Relaxed structures from a DFT study of Hf on Si's site at the Frank partial of interstitial type in Si (Fd-3m)

They can include metastable forms and reference structures, such as a clean host or a free molecule. Learned potentials proposed many of the starting structures, and made any amorphous part.

The defect in the dipole's cell (HfSi623), relaxed in r2SCAN:
624
Lattice="20.0514 -20.3168 -0.0005 20.2121 20.3168 -0.0013 0 0 15.3992" pbc="T T T"
Si 25.359 -12.388 0.02
Si 18.645 -9.77 0.02
Si 14.118 -9.166 0.007
Si 20.895 -9.015 0.038
Si 14.135 -6.774 0.044
Si 25.565 6.78 0.031
Si 18.795 9.026 0.036
Si 25.581 9.174 -0.002
Si 21.046 9.77 0.015
Si 14.334 12.412 0.017
Si 25.376 -10.044 0.055
Si 27.66 -9.509 0.096
Si 27.659 -7.124 0.107
Si 20.924 -6.661 0.074
Si 29.921 -6.532 0.116
Si 23.204 -5.969 0.091
Si 16.369 -5.901 0.066
Si 29.94 -4.126 0.147
Si 23.253 -3.592 0.124
Si 16.382 -3.52 0.115
Si 25.544 -2.882 0.144
Si 11.799 -2.814 0.121
Si 18.66 -2.739 0.122
Si 21.037 2.749 0.117
Si 27.904 2.831 0.104
Si 23.318 3.525 0.101
Si 16.449 3.607 0.134
Si 23.33 5.907 0.057
Si 16.493 5.984 0.095
Si 9.777 6.567 0.129
Si 18.771 6.674 0.073
Si 12.04 7.151 0.115
Si 12.037 9.535 0.096
Si 14.321 10.067 0.054
Si 25.584 -0.463 0.232
Si 18.711 -0.366 0.184
Si 20.988 0.376 0.178
Si 14.163 2.897 0.164
Si 9.757 4.169 0.176
Si 14.174 0.474 0.276
Si 11.914 -0.295 0.426
Si 27.863 0.332 0.372
Si 31.438 1.387 1.45
Si 8.302 -1.342 1.479
Si 6.014 -1.138 1.606
Si 33.747 -1.113 1.706
Si 5.956 1.124 1.662
Si 33.715 1.148 1.713
Si 3.846 1.955 1.748
Si 22.093 18.345 1.744
Si 19.795 -19.153 1.788
Si 17.548 -15.995 1.841
Si 6.387 -4.77 1.843
Si 8.505 -3.639 1.843
Si 35.858 -1.94 1.763
Si 37.875 1.986 1.798
Si 31.189 3.668 1.837
Si 33.306 4.77 1.84
Si 22.133 16.004 1.841
Si 19.946 19.153 1.767
Si 24.117 -16.062 1.876
Si 19.746 -15.203 1.859
Si 13.088 -13.219 1.871
Si 26.442 -13.249 1.944
Si 19.756 -12.873 1.904
Si 15.266 -12.238 1.894
Si 21.99 -12.144 1.922
Si 15.274 -9.88 1.927
Si 10.811 -9.58 1.891
Si 17.502 -9.022 1.948
Si 10.858 -7.2 1.889
Si 33.336 -4.73 1.903
Si 35.63 -4.239 1.879
Si 6.362 4.741 1.901
Si 28.836 7.22 1.889
Si 22.194 9.029 1.942
Si 28.886 9.595 1.892
Si 24.423 9.884 1.921
Si 17.699 12.17 1.913
Si 24.431 12.242 1.887
Si 19.939 12.881 1.9
Si 26.614 13.22 1.867
Si 13.253 13.263 1.946
Si 19.938 15.211 1.862
Si 28.74 -10.433 2.024
Si 22.011 -9.808 1.96
Si 24.287 -9.179 1.982
Si 30.999 -7.479 2.027
Si 24.31 -6.815 2.013
Si 17.52 -6.659 1.986
Si 26.59 -6.195 2.036
Si 12.977 -6.035 1.972
Si 19.783 -5.882 2.002
Si 12.967 -3.597 2.035
Si 19.817 -3.518 2.04
Si 15.227 -2.737 2.047
Si 24.473 2.748 2.033
Si 19.882 3.531 2.038
Si 26.73 3.61 2.019
Si 19.914 5.896 2
Si 26.719 6.047 1.964
Si 13.106 6.213 2.042
Si 22.178 6.667 1.979
Si 15.386 6.833 2.017
Si 8.694 7.503 2.038
Si 15.407 9.197 1.981
Si 17.681 9.831 1.955
Si 10.953 10.455 2.023
Si 26.63 -3.787 2.065
Si 28.909 -3.139 2.113
Si 22.107 -2.787 2.052
Si 22.149 -0.41 2.098
Si 17.57 0.423 2.116
Si 24.428 0.351 2.132
Si 17.594 2.8 2.061
Si 10.79 3.159 2.136
Si 13.068 3.804 2.079
Si 15.304 -0.341 2.173
Si 28.833 -0.699 2.391
Si 10.875 0.72 2.426
Si 8.826 -0.07 3.341
Si 30.878 0.086 3.303
Si 5.039 -1.93 3.555
Si 32.533 -1.585 3.614
Si 7.151 1.595 3.586
Si 34.682 1.951 3.626
Si 20.791 -18.344 3.714
Si 2.884 -1.162 3.662
Si 36.853 -1.147 3.689
Si 2.87 1.151 3.685
Si 36.828 1.164 3.683
Si 18.937 18.35 3.699
Si 20.826 -16.001 3.782
Si 23.043 -15.262 3.802
Si 16.465 -15.228 3.779
Si 16.432 -12.907 3.817
Si 23.079 -12.949 3.845
Si 18.644 -12.1 3.832
Si 11.956 -10.241 3.817
Si 9.709 -6.549 3.806
Si 5.184 -4.219 3.76
Si 9.729 -4.157 3.791
Si 32.245 -3.873 3.82
Si 7.442 3.882 3.824
Si 29.957 4.166 3.783
Si 34.508 4.236 3.768
Si 29.984 6.557 3.8
Si 32.122 7.71 3.797
Si 27.738 10.25 3.817
Si 21.05 12.109 3.828
Si 27.783 12.613 3.798
Si 23.264 12.916 3.81
Si 16.614 12.962 3.844
Si 23.228 15.238 3.771
Si 16.645 15.275 3.806
Si 18.863 16.008 3.783
Si 25.358 -12.391 3.87
Si 25.372 -10.048 3.905
Si 18.649 -9.76 3.87
Si 27.656 -9.517 3.946
Si 14.116 -9.171 3.855
Si 20.898 -9.01 3.888
Si 14.134 -6.778 3.892
Si 20.922 -6.659 3.924
Si 23.201 -5.97 3.941
Si 16.369 -5.902 3.915
Si 23.327 5.91 3.908
Si 16.492 5.986 3.945
Si 18.771 6.675 3.922
Si 25.561 6.787 3.885
Si 18.794 9.028 3.884
Si 25.578 9.179 3.851
Si 12.036 9.531 3.945
Si 21.046 9.769 3.866
Si 14.321 10.06 3.907
Si 14.336 12.402 3.872
Si 27.652 -7.135 3.958
Si 29.916 -6.552 3.969
Si 29.933 -4.155 4.007
Si 23.245 -3.594 3.976
Si 16.383 -3.521 3.963
Si 25.531 -2.885 3.998
Si 11.799 -2.816 3.971
Si 18.662 -2.739 3.969
Si 18.717 -0.366 4.027
Si 20.996 0.378 4.017
Si 21.035 2.752 3.966
Si 27.888 2.827 3.958
Si 14.163 2.897 4.013
Si 23.313 3.529 3.952
Si 16.449 3.608 3.983
Si 9.755 4.167 4.026
Si 9.775 6.565 3.978
Si 12.039 7.148 3.964
Si 25.525 -0.463 4.101
Si 14.173 0.474 4.124
Si 27.783 0.31 4.239
Si 11.914 -0.296 4.274
Si 8.303 -1.342 5.329
Si 31.388 1.355 5.305
Si 6.015 -1.138 5.458
Si 33.729 -1.114 5.548
Si 5.96 1.124 5.524
Si 33.671 1.144 5.48
Si 19.758 -19.151 5.623
Si 35.839 -1.945 5.607
Si 3.851 1.954 5.614
Si 37.826 1.979 5.615
Si 22.09 18.347 5.597
Si 19.943 19.155 5.622
Si 24.111 -16.061 5.727
Si 17.56 -15.997 5.7
Si 19.754 -15.206 5.715
Si 13.077 -13.209 5.724
Si 15.262 -12.235 5.745
Si 10.812 -9.588 5.746
Si 10.858 -7.206 5.741
Si 6.386 -4.77 5.696
Si 33.327 -4.73 5.749
Si 35.623 -4.245 5.726
Si 8.505 -3.64 5.693
Si 31.183 3.649 5.682
Si 33.298 4.785 5.698
Si 28.835 7.211 5.734
Si 28.885 9.589 5.739
Si 24.43 12.243 5.74
Si 26.613 13.221 5.719
Si 19.939 15.213 5.712
Si 22.133 16.005 5.691
Si 26.441 -13.251 5.795
Si 19.754 -12.875 5.754
Si 21.988 -12.146 5.773
Si 15.272 -9.878 5.779
Si 22.009 -9.811 5.811
Si 24.284 -9.183 5.832
Si 17.5 -9.021 5.798
Si 17.517 -6.66 5.837
Si 12.978 -6.039 5.822
Si 6.357 4.74 5.751
Si 26.715 6.045 5.814
Si 22.178 6.667 5.832
Si 22.193 9.029 5.794
Si 15.407 9.198 5.836
Si 17.683 9.823 5.81
Si 24.422 9.886 5.775
Si 17.703 12.158 5.773
Si 19.939 12.882 5.751
Si 13.249 13.262 5.795
Si 28.738 -10.438 5.875
Si 30.997 -7.49 5.879
Si 24.304 -6.82 5.864
Si 26.584 -6.202 5.886
Si 19.779 -5.884 5.853
Si 26.619 -3.795 5.915
Si 12.968 -3.6 5.885
Si 19.811 -3.52 5.891
Si 22.098 -2.788 5.904
Si 15.227 -2.739 5.896
Si 24.462 2.748 5.885
Si 17.592 2.8 5.909
Si 19.879 3.532 5.888
Si 26.721 3.607 5.874
Si 13.07 3.804 5.929
Si 19.912 5.898 5.851
Si 13.106 6.213 5.893
Si 15.386 6.833 5.869
Si 8.693 7.5 5.889
Si 10.953 10.448 5.873
Si 28.896 -3.151 5.964
Si 22.121 -0.411 5.955
Si 15.304 -0.342 6.019
Si 17.57 0.422 5.96
Si 24.385 0.351 5.995
Si 10.791 3.159 5.985
Si 28.801 -0.712 6.24
Si 10.88 0.719 6.275
Si 8.835 -0.072 7.191
Si 30.841 0.079 7.163
Si 5.037 -1.928 7.406
Si 7.166 1.595 7.437
Si 34.661 1.951 7.385
Si 32.51 -1.587 7.458
Si 2.881 -1.16 7.512
Si 36.831 -1.145 7.535
Si 2.838 1.153 7.535
Si 36.807 1.166 7.522
Si 18.92 18.354 7.549
Si 20.747 -18.347 7.561
Si 20.821 -16.005 7.64
Si 16.46 -15.231 7.629
Si 5.182 -4.217 7.612
Si 9.73 -4.157 7.64
Si 29.948 4.165 7.622
Si 34.503 4.232 7.614
Si 29.982 6.554 7.649
Si 27.785 12.61 7.647
Si 23.225 15.24 7.623
Si 18.859 16.011 7.631
Si 23.04 -15.266 7.657
Si 23.075 -12.952 7.696
Si 16.429 -12.91 7.666
Si 25.354 -12.394 7.721
Si 18.641 -12.103 7.682
Si 11.957 -10.248 7.676
Si 18.647 -9.763 7.72
Si 14.115 -9.175 7.709
Si 20.895 -9.013 7.739
Si 14.133 -6.78 7.745
Si 9.71 -6.549 7.656
Si 32.239 -3.875 7.669
Si 7.444 3.883 7.672
Si 25.564 6.781 7.741
Si 32.123 7.702 7.658
Si 18.794 9.028 7.741
Si 25.58 9.174 7.702
Si 21.045 9.77 7.717
Si 27.74 10.246 7.666
Si 21.049 12.11 7.679
Si 14.331 12.416 7.727
Si 23.262 12.918 7.661
Si 16.612 12.966 7.695
Si 16.642 15.279 7.655
Si 25.369 -10.051 7.755
Si 27.654 -9.521 7.796
Si 27.649 -7.14 7.807
Si 20.918 -6.662 7.775
Si 29.912 -6.559 7.816
Si 23.197 -5.974 7.792
Si 16.366 -5.904 7.767
Si 23.237 -3.598 7.827
Si 16.38 -3.523 7.815
Si 25.522 -2.89 7.848
Si 11.801 -2.816 7.82
Si 18.657 -2.741 7.821
Si 21.029 2.75 7.816
Si 27.877 2.823 7.811
Si 23.307 3.528 7.804
Si 16.45 3.606 7.834
Si 23.327 5.909 7.76
Si 16.493 5.983 7.796
Si 9.777 6.567 7.829
Si 18.771 6.675 7.776
Si 12.041 7.149 7.815
Si 12.037 9.532 7.797
Si 14.319 10.069 7.759
Si 29.927 -4.165 7.853
Si 25.5 -0.469 7.947
Si 18.702 -0.368 7.879
Si 20.973 0.377 7.87
Si 14.164 2.897 7.863
Si 9.757 4.169 7.876
Si 14.177 0.474 7.975
Si 11.917 -0.296 8.124
Si 27.753 0.302 8.085
Si 8.307 -1.343 9.178
Si 33.628 1.144 9.228
Si 31.343 1.357 9.155
Si 6.019 -1.138 9.305
Si 33.69 -1.11 9.404
Si 5.961 1.124 9.364
Si 3.852 1.955 9.45
Si 22.083 18.349 9.445
Si 19.72 -19.149 9.481
Si 6.387 -4.771 9.543
Si 8.506 -3.64 9.542
Si 35.813 -1.928 9.459
Si 37.774 1.975 9.476
Si 31.171 3.652 9.522
Si 22.127 16.008 9.542
Si 19.933 19.157 9.469
Si 24.118 -16.061 9.576
Si 17.536 -16.003 9.558
Si 19.737 -15.211 9.569
Si 13.085 -13.237 9.582
Si 26.443 -13.249 9.645
Si 19.748 -12.88 9.605
Si 15.26 -12.246 9.596
Si 21.983 -12.15 9.623
Si 15.271 -9.886 9.631
Si 10.813 -9.585 9.599
Si 17.497 -9.027 9.649
Si 10.859 -7.204 9.592
Si 33.324 -4.698 9.612
Si 35.621 -4.231 9.572
Si 6.362 4.742 9.601
Si 33.297 4.745 9.559
Si 28.838 7.211 9.585
Si 22.194 9.028 9.644
Si 28.888 9.589 9.59
Si 24.423 9.885 9.624
Si 17.697 12.174 9.631
Si 24.431 12.242 9.588
Si 19.937 12.885 9.6
Si 26.614 13.22 9.568
Si 19.932 15.215 9.562
Si 28.74 -10.433 9.726
Si 22.006 -9.815 9.661
Si 24.281 -9.186 9.682
Si 31 -7.483 9.729
Si 24.302 -6.824 9.713
Si 17.515 -6.664 9.688
Si 26.582 -6.205 9.734
Si 12.978 -6.036 9.673
Si 19.776 -5.888 9.703
Si 12.968 -3.598 9.735
Si 19.807 -3.524 9.742
Si 15.227 -2.738 9.747
Si 24.459 2.74 9.732
Si 19.88 3.53 9.741
Si 26.723 3.591 9.742
Si 19.913 5.895 9.702
Si 26.722 6.033 9.669
Si 13.107 6.213 9.743
Si 22.177 6.666 9.682
Si 15.387 6.833 9.717
Si 8.694 7.503 9.739
Si 15.407 9.198 9.684
Si 17.68 9.834 9.664
Si 10.955 10.453 9.724
Si 13.247 13.286 9.652
Si 26.614 -3.801 9.762
Si 28.893 -3.157 9.804
Si 22.093 -2.793 9.755
Si 22.102 -0.415 9.801
Si 24.357 0.345 9.835
Si 17.57 0.422 9.817
Si 17.593 2.799 9.761
Si 10.791 3.16 9.835
Si 13.07 3.804 9.779
Si 15.305 -0.341 9.873
Si 28.781 -0.726 10.063
Si 10.879 0.72 10.125
Si 8.831 -0.07 11.04
Si 30.809 0.078 11.016
Si 34.539 1.77 11.226
Si 5.04 -1.929 11.251
Si 7.159 1.596 11.284
Si 20.766 -18.345 11.39
Si 32.551 -1.476 11.397
Si 2.885 -1.161 11.355
Si 36.836 -1.152 11.384
Si 2.852 1.152 11.372
Si 36.752 1.151 11.389
Si 29.921 4.193 11.441
Si 18.925 18.35 11.399
Si 20.829 -16.003 11.483
Si 16.418 -15.28 11.498
Si 23.046 -15.262 11.503
Si 16.408 -12.946 11.518
Si 23.079 -12.948 11.544
Si 18.626 -12.125 11.533
Si 11.966 -10.24 11.526
Si 9.709 -6.546 11.505
Si 5.184 -4.218 11.459
Si 9.729 -4.155 11.49
Si 32.268 -3.791 11.538
Si 7.445 3.883 11.522
Si 34.469 4.095 11.47
Si 29.996 6.572 11.5
Si 32.132 7.712 11.505
Si 27.74 10.246 11.515
Si 21.05 12.11 11.526
Si 27.785 12.61 11.497
Si 23.263 12.918 11.509
Si 23.227 15.24 11.469
Si 16.622 15.317 11.522
Si 18.853 16.011 11.484
Si 25.36 -12.387 11.571
Si 25.377 -10.042 11.605
Si 18.637 -9.779 11.571
Si 27.662 -9.506 11.647
Si 14.119 -9.165 11.558
Si 20.887 -9.025 11.589
Si 14.136 -6.774 11.594
Si 20.912 -6.673 11.625
Si 23.19 -5.985 11.642
Si 16.369 -5.901 11.617
Si 23.329 5.906 11.609
Si 16.493 5.984 11.645
Si 18.771 6.674 11.624
Si 25.564 6.781 11.586
Si 18.795 9.026 11.588
Si 25.581 9.174 11.551
Si 12.037 9.534 11.647
Si 21.046 9.769 11.565
Si 14.321 10.067 11.605
Si 14.333 12.412 11.57
Si 16.605 12.994 11.554
Si 27.663 -7.121 11.658
Si 29.929 -6.533 11.665
Si 29.958 -4.13 11.699
Si 23.229 -3.613 11.678
Si 16.382 -3.52 11.665
Si 25.51 -2.911 11.696
Si 11.8 -2.814 11.67
Si 18.659 -2.74 11.672
Si 18.71 -0.367 11.735
Si 20.985 0.376 11.731
Si 21.034 2.749 11.669
Si 27.906 2.776 11.675
Si 14.163 2.897 11.714
Si 23.313 3.525 11.654
Si 16.45 3.607 11.684
Si 9.758 4.169 11.726
Si 9.777 6.567 11.679
Si 12.041 7.151 11.665
Si 25.457 -0.504 11.774
Si 14.175 0.474 11.826
Si 27.685 0.288 11.888
Si 11.915 -0.295 11.975
Si 8.303 -1.341 13.027
Si 30.377 1.429 12.961
Si 6.015 -1.137 13.155
Si 5.958 1.124 13.213
Si 19.749 -19.15 13.305
Si 35.749 -1.816 13.309
Si 33.719 -0.72 13.294
Si 3.848 1.955 13.298
Si 37.809 1.97 13.294
Si 22.093 18.347 13.289
Si 19.946 19.156 13.311
Si 24.117 -16.061 13.425
Si 17.561 -16.01 13.399
Si 19.754 -15.209 13.414
Si 13.103 -13.198 13.43
Si 15.276 -12.226 13.447
Si 10.81 -9.579 13.443
Si 10.858 -7.2 13.44
Si 6.387 -4.77 13.393
Si 33.324 -4.715 13.445
Si 35.591 -4.145 13.43
Si 8.505 -3.638 13.392
Hf 33.109 1.857 13.356
Si 31.111 3.718 13.379
Si 33.275 4.784 13.397
Si 28.836 7.212 13.432
Si 28.888 9.589 13.438
Si 24.431 12.243 13.437
Si 19.939 12.882 13.448
Si 26.614 13.221 13.417
Si 19.938 15.211 13.407
Si 22.132 16.005 13.389
Si 26.444 -13.248 13.494
Si 19.752 -12.878 13.453
Si 21.988 -12.145 13.472
Si 15.278 -9.869 13.479
Si 22.012 -9.809 13.51
Si 24.289 -9.175 13.531
Si 17.504 -9.019 13.499
Si 17.52 -6.658 13.537
Si 12.978 -6.034 13.522
Si 6.362 4.742 13.45
Si 26.723 6.032 13.509
Si 22.178 6.666 13.53
Si 22.194 9.029 13.493
Si 15.407 9.197 13.532
Si 17.681 9.829 13.508
Si 24.423 9.885 13.472
Si 17.7 12.167 13.47
Si 13.252 13.276 13.489
Si 28.742 -10.431 13.574
Si 31.001 -7.475 13.578
Si 24.316 -6.81 13.562
Si 26.6 -6.18 13.584
Si 19.78 -5.884 13.553
Si 26.648 -3.767 13.61
Si 12.968 -3.596 13.585
Si 19.812 -3.52 13.593
Si 28.937 -3.098 13.64
Si 22.099 -2.791 13.606
Si 15.227 -2.737 13.597
Si 24.473 2.739 13.581
Si 17.593 2.8 13.611
Si 19.881 3.53 13.59
Si 26.733 3.592 13.569
Si 13.069 3.804 13.629
Si 19.914 5.895 13.551
Si 13.106 6.213 13.593
Si 15.386 6.833 13.567
Si 8.695 7.505 13.588
Si 10.955 10.459 13.574
Si 22.129 -0.414 13.663
Si 15.304 -0.34 13.723
Si 24.399 0.341 13.7
Si 17.57 0.422 13.667
Si 10.791 3.159 13.685
Si 28.916 -0.598 13.858
Si 10.877 0.72 13.975
Si 31.089 0.145 14.817
Si 8.829 -0.071 14.89
Si 5.038 -1.928 15.102
Si 32.624 -1.607 15.143
Si 7.158 1.595 15.133
Si 20.758 -18.346 15.241
Si 2.882 -1.16 15.207
Si 36.867 -1.163 15.228
Si 2.846 1.153 15.22
Si 18.948 18.337 15.24
Si 20.83 -16.003 15.335
Si 16.428 -15.266 15.31
Si 5.183 -4.218 15.309
Si 9.729 -4.154 15.34
Si 36.952 1.138 15.261
Si 34.8 1.809 15.261
Si 34.484 4.114 15.323
Si 27.785 12.61 15.346
Si 23.227 15.239 15.319
Si 16.631 15.31 15.335
Si 18.864 16.002 15.33
Si 23.047 -15.263 15.353
Si 16.422 -12.935 15.366
Si 23.079 -12.949 15.394
Si 18.637 -12.115 15.382
Si 11.961 -10.238 15.366
Si 9.708 -6.545 15.354
Si 32.259 -3.877 15.373
Si 7.444 3.882 15.372
Si 29.938 4.199 15.354
Si 29.985 6.576 15.353
Si 32.126 7.714 15.353
Si 27.741 10.246 15.364
Si 21.05 12.11 15.376
Si 23.264 12.917 15.358
Si 16.608 12.989 15.383
